Computed values

Silicon at the hafnium position in ferroelectric orthorhombic hafnium oxide (M_tot = 1 μ_B at q = +1, M_tot = 0 μ_B at q = 0) was studied in r²SCAN (remark: such values missed their lab check), where its effective vibrational energy ħΩ of the charge +1 state along the +1/0 configuration coordinate equals 26 meV, its structural relaxation energy of the q = 0 state from the atomic positions of the q = +1 state equals 1.55 eV, its S (q = 0, from the q = +1 geometry) equals 48, its effective vibrational energy ħΩ of the charge 0 state along the +1/0 configuration coordinate equals 28 meV and its PL band width W(0 K) for electron capture by the +1 state equals 0.56 eV.
Within r²SCAN, a pair made of sulfur at the oxygen position and the hydrogen interstitial in beta-gallium oxide (space group C2/m) (at the O site with 3 Ga neighbors (average distance 1.91 Å), spin moment 1 μB in the +2 charge state and 0 μB in the +1 charge state) (remark: one charge is never the lowest (negative U); the pair isn't bound at some charges; such values missed their lab check) is found to have an effective vibrational energy ħΩ of the charge +2 state along the +2/+1 configuration coordinate of 25 meV, a structural relaxation energy of the q = +1 state from the atomic positions of the q = +2 state of 0.87 eV, a S (q = +1, from the q = +2 geometry) of 23, an effective vibrational energy ħΩ of the charge +1 state along the +2/+1 configuration coordinate of 29 meV and a PL band width W(0 K) for electron capture by the +2 state of 0.48 eV.
Within DD-r2SCAN, interstitial F in bixbyite In2O3 (space group Ia-3) (net spin 2 μB at charge +1 and 1 μB at charge 0) (remark: the same atoms are lower as another defect; such values missed their lab check) is found to have an effective vibrational energy ħΩ of the charge +1 state along the +1/0 configuration coordinate of 24 meV, a structural relaxation energy of the q = 0 state from the atomic positions of the q = +1 state of 1.16 eV, a S (q = 0, from the q = +1 geometry) of 36, an effective vibrational energy ħΩ of the charge 0 state along the +1/0 configuration coordinate of 28 meV and a PL band width W(0 K) for electron capture by the +1 state of 0.50 eV.
Tc on Ti's site in rutile TiO2 (space group P42/mnm) (net spin 3 μB at charge -2 and 4 μB at charge -3) was studied in DD-r2SCAN (remark: depends on the cell's size; such values missed their lab check), where its effective vibrational energy ħΩ of the charge -2 state along the -2/-3 configuration coordinate equals 38 meV, its structural relaxation energy of the q = -3 state from the atomic positions of the q = -2 state equals 0.40 eV, its S (q = -3, from the q = -2 geometry) equals 7.2 and its effective vibrational energy ħΩ of the charge -3 state along the -2/-3 configuration coordinate equals 33 meV.